Computed values

PtNiSi in F-43m, at 2.5 GPa by PBEsol → atomic volume 14.0 A^3/atom
perovskite SrVO₃, magnetic ordering: ferromagnetic by RPBE (remark: doubtful) → largest local spin magnetic moment μ_spin 0.375 μB
potassium lanthanum hafnium oxide KLaHf₂O₆ in No. 121, +3% [001] uniaxial strain by MACE-MPA-0+D3(BJ) (machine-learned potential) → lowest zone-center optical phonon frequency (negative if imaginary) -75.99 cm-1
intermetallic TaCuCoAl in No. 99 by PBEsol (remark: without LO-TO splitting) → highest phonon wavenumber at q = 0 (without LO–TO splitting) 325 cm-1
Ag5SnPbO6 in P312, -0.75% uniaxial strain along [11-20] by PBE → atomic volume 15.3 A^3/atom
pyrite-type PtAs₂ by PBEsol → lowest zone-center optical phonon frequency (negative if imaginary) 101.1 cm-1
copper chloride CuCl in No. 141 by HSEsol → theoretical Eg (direct) 2.678 eV; vs experiment: CuCl (F-43m): band gap = 3.4 eV
indium yttrium scandium nitride In₄YSc₃N₈ in No. 156 by revTPSS → theoretical band gap Eg 0.93 eV